First-principles data

OH-terminated amorphous SiO2 (4.1 OH nm⁻²), reaction [CH3O3S]* + MoO2Cl2 → Cl* + [CH3O3S]MoO2Cl at a full inhibitor layer of methanesulfonic acid (bound by MeSO3H + OH* → CH3SO3* + H2O; 3.4 per nm²), 1.45 nm² cell, gas at 10 Pa by transition-state theory on rev-vdW-DF2//r2SCAN+rVV10 (remark: not checked against measurements; an unconfirmed saddle; one patch of a glass that a learned potential made; the slab has a lower form; with estimated vibrations) → log10 of the site-normalised net rate (s⁻¹) at 250 °C, parallel reactions not considered -11.8, log10 of the site-normalised net rate (s⁻¹) at 400 °C, parallel reactions not considered -9.2, log10 of the site-normalised net rate (s⁻¹) at 550 °C, parallel reactions not considered -7.5
bare W(110), reaction HfCp(NMe2)3 → Hf(C5H5)(NMe2)2* + NMe2* (HfCp(NMe2)3 = (cyclopentadienyl)tris(dimethylamido)hafnium) at a full inhibitor layer of isopropanol (bound by iPrOH → C3H7O* + ½ H2; 4.0 per nm²), 1.48 nm² cell, gas at 10 Pa by transition-state theory on rev-vdW-DF2//r2SCAN+rVV10 (remark: not checked against measurements; a product has no bond to the surface, and might desorb; the product can fall back, so it assumes a further step that takes 1 s; with estimated vibrations) → log10 of the site-normalised net rate (s⁻¹) at 150 °C, parallel reactions not considered -37.9, log10 of the site-normalised net rate (s⁻¹) at 250 °C, parallel reactions not considered -32.1, log10 of the site-normalised net rate (s⁻¹) at 350 °C, parallel reactions not considered -29.7
amorphous Al2O3 with 7.2 OH per nm², reaction [C2H5S]* + MoO2Cl2 → Cl* + [C2H5S]MoO2Cl at a full inhibitor layer of ethanethiol (bound by EtSH + OH* → C2H5S* + H2O; 4.5 per nm²), 1.11 nm² cell, gas at 10 Pa by transition-state theory on rev-vdW-DF2//r2SCAN+rVV10 (remark: not checked against measurements; one patch of a glass that a learned potential made; the slab has a lower form; with estimated vibrations) → log10 of the site-normalised net rate (s⁻¹) at 250 °C, parallel reactions not considered 0.5, log10 of the site-normalised net rate (s⁻¹) at 400 °C, parallel reactions not considered 0.0, log10 of the site-normalised net rate (s⁻¹) at 550 °C, parallel reactions not considered -0.3
bare (0001) face of ruthenium, reaction [C5H6O2]H* + Ru(EtCp)(dmpd) → [C5H6O2]Ru(EtCp)* + Hdmpd (Ru(EtCp)(dmpd) = (2,4-dimethylpentadienyl)(ethylcyclopentadienyl)ruthenium) at a full inhibitor layer of acetylacetone (enol) (bound by Hacac → C5H7O2* + ½ H2; 2.5 per nm²), 1.57 nm² cell, gas at 10 Pa by transition-state theory on rev-vdW-DF2//r2SCAN+rVV10 (remark: not checked against measurements; from a constrained structure, not a true saddle; the top may be a constrained point on the way into the layer; with estimated vibrations) → log10 of the site-normalised net rate (s⁻¹) at 150 °C, parallel reactions not considered -15.7, log10 of the site-normalised net rate (s⁻¹) at 250 °C, parallel reactions not considered -12.9, log10 of the site-normalised net rate (s⁻¹) at 350 °C, parallel reactions not considered -11.0
bare (111) face of copper, reaction [C2H5S]* + Ru(EtCp)2 → EtCp* + [C2H5S]Ru(EtCp) (Ru(EtCp)2 = bis(ethylcyclopentadienyl)ruthenium) at a full inhibitor layer of ethanethiol (bound by EtSH → C2H5S* + ½ H2; 6.1 per nm²), less one molecule per cell,, 1.48 nm² cell, gas at 10 Pa by transition-state theory on r2SCAN+rVV10 (remark: not checked against measurements; a lower path may exist; from a constrained structure, not a true saddle; with estimated vibrations) → log10 of the site-normalised net rate (s⁻¹) at 150 °C, parallel reactions not considered -38.0, log10 of the site-normalised net rate (s⁻¹) at 250 °C, parallel reactions not considered -30.8, log10 of the site-normalised net rate (s⁻¹) at 350 °C, parallel reactions not considered -25.9
OH-terminated amorphous TiO2 (4.1 OH nm⁻²), reaction C4H10O3P* + H2O → BuPO3H2 + OH* at a full inhibitor layer of butylphosphonic acid (bound by BuPO3H2 + OH* → PC4H10O3* + H2O; 3.4 per nm²), 1.46 nm² cell, gas at 10 Pa by transition-state theory on HSE06-D3(BJ)//r2SCAN+rVV10 (remark: r2SCAN+rVV10 missed its lab check on layers' densities and losses; an unconfirmed saddle; one patch of a glass that a learned potential made; the loss may only thin the layer; the products lie above the transition state; the saddle covers only an earlier part of the step; the saddle covers only part of the step; the top comes before the co-reactant splits; with estimated vibrations) → log10 of the site-normalised net rate (s⁻¹) at 150 °C, parallel reactions not considered -13.3, log10 of the site-normalised net rate (s⁻¹) at 250 °C, parallel reactions not considered -10.4, log10 of the site-normalised net rate (s⁻¹) at 350 °C, parallel reactions not considered -8.4, log10 of the site-normalised net rate (s⁻¹) at 450 °C, parallel reactions not considered -7.0
a-Si3N4 with 4.3 NH2/nm² and 4.3 NH/nm², reaction RuCpEt(CO)2 → RuC9H10O2* (in which the surface's Si-N bond parts; RuCpEt(CO)2 = dicarbonyl(cyclopentadienyl)(ethyl)ruthenium) at a full inhibitor layer of acetic acid (bound by AcOH + NH2* → C2H3O2* + NH3; 4.3 per nm²), 1.16 nm² cell, gas at 10 Pa by transition-state theory on ωB97M-V//r2SCAN+rVV10 (remark: not checked against measurements; its edge-sharing tetrahedra may be unusually reactive; one patch of a glass that a learned potential made; the product can fall back, so it assumes a further step that takes 1 s; the slab has a lower form; with estimated vibrations) → log10 of the site-normalised net rate (s⁻¹) at 150 °C, parallel reactions not considered -15.2, log10 of the site-normalised net rate (s⁻¹) at 250 °C, parallel reactions not considered -13.1, log10 of the site-normalised net rate (s⁻¹) at 350 °C, parallel reactions not considered -12.8
OH-terminated a-MoO3 (4.1 OH/nm²) as a model for molybdenum native oxide, reaction Ru(tmm)(CO)3 → Ru(tmm)(CO)2* + CO (Ru(tmm)(CO)3 = tricarbonyl(trimethylenemethane)ruthenium) at a full inhibitor layer of (dimethylamino)trimethylsilane (bound by SiMe3(NMe2) + H* → SiC3H9* + C2H7N; 2.7 per nm²), 1.46 nm² cell, gas at 10 Pa by transition-state theory on HSE06-D3(BJ)//r2SCAN+rVV10 (remark: not checked against measurements; one patch of a glass that a learned potential made; with estimated vibrations) → log10 of the site-normalised net rate (s⁻¹) at 150 °C, parallel reactions not considered -18.6, log10 of the site-normalised net rate (s⁻¹) at 250 °C, parallel reactions not considered -15.1, log10 of the site-normalised net rate (s⁻¹) at 350 °C, parallel reactions not considered -12.7
OH-terminated amorphous HfO2 (6.7 OH nm⁻²), reaction O-[C6H11]* + HfCp(NMe2)3 → O-Hf(C5H5)(NMe2)2* + [C6H11]NMe2 (HfCp(NMe2)3 = (cyclopentadienyl)tris(dimethylamido)hafnium) at a full inhibitor layer of 3-hexyne (bound by hexyne + H* → C6H11*; 2.5 per nm²), less one molecule per cell,, 1.19 nm² cell, gas at 10 Pa by transition-state theory on rev-vdW-DF2//r2SCAN+rVV10 (remark: not checked against measurements; an unconfirmed saddle; one patch of a glass that a learned potential made; with estimated vibrations) → log10 of the site-normalised net rate (s⁻¹) at 150 °C, parallel reactions not considered -12.9, log10 of the site-normalised net rate (s⁻¹) at 250 °C, parallel reactions not considered -11.2, log10 of the site-normalised net rate (s⁻¹) at 350 °C, parallel reactions not considered -10.0
amorphous WO3 with 4.1 OH/nm² (model of the native oxide on W), reaction aniline → C6H7N(H)* (in which the surface's O-H bond parts, with what it took from the surface in brackets), 1.46 nm² cell, gas at 10 Pa by transition-state theory on ωB97M-V//r2SCAN+rVV10 (remark: r2SCAN+rVV10 missed its lab check on sticking probabilities; no saddle was found; one patch of a glass that a learned potential made; the product can fall back, so it assumes a further step that takes 1 s) → log10 of the site-normalised net rate (s⁻¹) at 150 °C, parallel reactions not considered 0.5, log10 of the site-normalised net rate (s⁻¹) at 250 °C, parallel reactions not considered -2.3, log10 of the site-normalised net rate (s⁻¹) at 350 °C, parallel reactions not considered -4.1, log10 of the site-normalised net rate (s⁻¹) at 450 °C, parallel reactions not considered -5.4
bare TiN(100), reaction Mo(PhEt)2 → C16H19Mo* + H* (by C-H scission, on the surface's metal atoms; Mo(PhEt)2 = bis(ethylbenzene)molybdenum) at a full inhibitor layer of aniline (bound by aniline → C6H6N* + ½ H2; 4.5 per nm²), 1.78 nm² cell, gas at 10 Pa by transition-state theory on r2SCAN+rVV10 (remark: not checked against measurements; a structure isn't fully relaxed; from a constrained structure, not a true saddle; the final products' energy is unknown; with estimated vibrations) → log10 of the site-normalised net rate (s⁻¹) at 150 °C, parallel reactions not considered -45.5, log10 of the site-normalised net rate (s⁻¹) at 250 °C, parallel reactions not considered -37.2, log10 of the site-normalised net rate (s⁻¹) at 350 °C, parallel reactions not considered -31.5
model native oxide of Cu: Cu2O(100), bridging OH coverage 5.6 per nm², reaction O-H* + MoCp2H2 → O-MoH2(C5H5)* + CpH (with that O pulled off the surface; MoCp2H2 = bis(cyclopentadienyl)dihydridomolybdenum), 1.43 nm² cell, gas at 10 Pa by transition-state theory on rev-vdW-DF2//r2SCAN+rVV10 (remark: this method missed its lab check on sticking probabilities; other bonds change too; with estimated vibrations) → log10 of the site-normalised net rate (s⁻¹) at 150 °C, parallel reactions not considered -13.9, log10 of the site-normalised net rate (s⁻¹) at 250 °C, parallel reactions not considered -11.5, log10 of the site-normalised net rate (s⁻¹) at 350 °C, parallel reactions not considered -9.8, log10 of the site-normalised net rate (s⁻¹) at 450 °C, parallel reactions not considered -8.6